Calculated properties

Formula	Symmetry	Theory	Bulk modulus B$_{0}$ [GPa]
cadmium iridium fluoride (CdIrF$_{6}$)	R$\bar{3}$	r²SCAN	29